The reaction O-[C3H9Si]* + ZrCp(NMe2)3 → O-Zr(C5H5)(NMe2)2* + [C3H9Si]NMe2 (ZrCp(NMe2)3 = (cyclopentadienyl)tris(dimethylamido)zirconium) at a full inhibitor layer of (dimethylamino)trimethylsilane (bound by SiMe3(NMe2) + H* → SiC3H9* + C2H7N; 2.5 per nm²) on non-crystalline HfO2 with 6.7 surface OH groups per square nanometer (slab cell with a surface area of 1.19 nm²) was studied in r²SCAN+rVV10 (remark: not checked against measurements; a spectator ligand has slipped on or left its metal; one patch of a glass that a learned potential made), where its reaction energy to the adsorbed products, relative to the separated reactants equals 0.87 eV. (1,3-cyclohexadiene)(p-cymene)ruthenium adsorbed on TiN(111) capped by 1 ML O in the next-layer N positions, with one in three O bearing H (in-plane cell area 0.93 nm², pressure of the gas 10 Pa) was studied in transition-state theory on rev-vdW-DF2//r²SCAN+rVV10 (remark: not checked against measurements; crowded by its periodic images), where its log10 of the equilibrium site occupancy (fraction of sites) by the intact molecule at 250 °C, neglecting reactions equals -4.0.